Calculated properties

Crystal  Space group  Functional  Result
Li₂RaBi₂  #129  r2SCAN+rVV10  ρ 7.54 g cm⁻³; E_compound − E_competing phases -33 meV/atom; cohesive energy 2.79 eV/atom; DOS at the Fermi level 0.42 per eV per atom
CsSbO2  Pbcm  r2SCAN+rVV10  ρ 5.03 g cm⁻³; E_compound − E_competing phases 19 meV/atom; cohesive energy 3.98 eV/atom
Li₇Ba₂Au  #160  r2SCAN+rVV10  ω_max(Γ) without LO-TO splitting 358 1/cm; min. optical phonon freq. 21 1/cm; in-phase vibration frequency of Ba and its periodic replicas 47 1/cm
LiScSe2  R-3m  r2SCAN, of the electrons alone  double refraction 0.384; real part of the refractive index 2.678
BaNiP2  Cmcm  r2SCAN  ρ 4.84 g cm⁻³; E_compound − E_competing phases 35 meV/atom; cohesive energy 4.27 eV/atom; DOS at the Fermi level 0.06 per eV per atom
MgAl4B  P6/mmm  r2SCAN  total magnetic moment per atom 0.00 μB per atom
Lu2Cr2C3  C2/m  r2SCAN  maximum atomic magnetic moment μ_max 0.73 μ_B; μ_0M 0.00 T; spin polarization ratio at the Fermi energy (absolute value) 0.0 %; energy by which FM order is favored over the best competing order -5 meV per magnetic atom
SrPd2Si2  I4/mmm  PBEsol  intrinsic resistivity at 300 K 22.1 μΩ·cm
beta-CdC₂O₄  -  r2SCAN+rVV10  min. optical phonon freq. 83 1/cm; highest zone-centre phonon wavenumber with the longitudinal-optical (LO) correction 1744 1/cm; summed width of the hyperbolic frequency windows 374 1/cm; ω_min of the polar optical modes 83 1/cm
AgSbP2Se6  P21  r2SCAN+rVV10  ρ 5.17 g cm⁻³; E_compound − E_competing phases 17 meV/atom; cohesive energy 3.10 eV/atom
NaLiCdO2  I212121  r2SCAN  volume per atom 13.1 Å3/atom
Si₂HI  #156  r2SCAN+rVV10  electron density-of-states effective mass 2.47 m_0; lightest principal electron mass 0.23 m_0; largest principal value of the conduction-band effective mass tensor 3.35 m_0; interband spacing to the next-higher band at the electron band edge 1.00 eV; hole density-of-states effective mass 1.90 m_0; m_h* along the lightest direction 0.73 m_0
CaSnF₆  #148  r2SCAN  total (electronic + ionic) dielectric constant 4.7
Sr₂Ni₅Si₃  #164  r2SCAN  ρ 5.48 g cm⁻³; E_compound − E_competing phases 23 meV/atom; cohesive energy 4.61 eV/atom; DOS at the Fermi level 0.50 per eV per atom
PoTe  #164  r2SCAN  ρ 7.81 g cm⁻³; E_compound − E_competing phases 63 meV/atom; cohesive energy 2.17 eV/atom; DOS at the Fermi level 0.01 per eV per atom
YIr₃Ga₂  #183  r2SCAN  formation enthalpy -0.71 eV/atom